Calculated properties

AgGaSnS4 [I-4] / a fit to the RPA's screening (on r2SCAN's bands) / inverse range of the screening 1.25 Å⁻¹
Cl4Li2Zn [Fd-3m, #227] / a fit to the RPA's screening (on r2SCAN's bands) / inverse range of the screening 1.29 Å⁻¹